PET-OMat-S (machine-learned potential) gives CdGe2 [R-3m] a lowest zone-centre optic mode frequency (negative when imaginary) of 45.44 1/cm.